First-principles data

Q: What does r²SCAN+rVV10 give for SnPbI₃ (P3̄m1, no. 164)?
A: The formation enthalpy is -0.5 eV atom⁻¹.

Task: estimate the DFT (PBEsol) result for Ti₃Ni₂N₃ (I4/mmm, no. 139).
Answer: bulk modulus B 260 GPa

Task: estimate the r²SCAN+rVV10 result for Mn₄BaCs₂P₄ (I4/mmm, no. 139).
Answer: computed energy gap 0.6 eV

Task: estimate the r²SCAN+rVV10 result for Fe₂SeS₂ (Cc, no. 9).
Answer: V/N 21 Å³/atom

Q: What does r2SCAN meta-GGA give for the (010) surface of Ba2ZnSb2 (Ibam)?
A: The VBM depth below vacuum is 2.9 eV.

Q: What does r2SCAN meta-GGA give for Co₃Ge (P4/mmm, no. 123)?
A: The total magnetic moment per atom is 1.3 μB/atom.

Task: estimate the r2SCAN meta-GGA result for V₄SrN₄ (I4/m, no. 87).
Answer: V/N 11 Å³/atom

Q: What does r²SCAN+rVV10 give for Bi₆Sn₅Zn₄Te (F4̄3m, no. 216)?
A: The density is 6.97 g cm⁻³, the E_hull (compound itself excluded from the hull) is 61 meV/atom, the energy of cohesion is 2.62 eV atom⁻¹ and the electronic DOS g(EF) is 0.04 per eV per atom.